Crystal; Symmetry; Case; Functional; Remark; Surface energy [J/m2]
RuWO5; Amm2; (010) surface, 9.8 Å film; LDA; doubtful: it includes the strain energy of another functional's geometry; 1.19
Al2AsSb; R3m; (11-20) surface, 8.5 Å film; SCAN; doubtful: it includes the strain energy of another functional's geometry; 0.69
MnP-type NiSi(001); Pnma; 11.2 Å slab; PET-OMAD-S (machine-learned potential); -; 1.98
C16 FeZr2(101); -; 4.2 Å slab; LDA; doubtful: it includes the strain energy of another functional's geometry; 1.94
monoclinic Cu5PtCo(010); Cm; 6.5 Å slab; PBEsol; -; 2.03
cubic PdSe2(100); Pa-3; 6.2 Å slab; PBE; -; 0.18
rutile VO2(100); P42/mnm; 6.8 Å slab; LDA; -; 1.09
rhombohedral CuAl(10-10); R-3m; 6.4 Å slab; MACE-MPA-0 (machine-learned potential); -; 1.00
rhombohedral CoRh(11-20); R-3m; 5.2 Å slab; PBEsol; -; 2.63
scheelite-type ZrSiO4(001); -; 5.2 Å slab; MACE-MPA-0+D3(BJ) (machine-learned potential); -; 1.18
anti-CdCl2-type Cs2O(11-20); R-3m; 6.2 Å slab; PBE; doubtful: it includes the strain energy of another functional's geometry; 0.17
rutile SnO2(001); -; 6.4 Å slab; MACE-MPA-0 (machine-learned potential); -; 1.67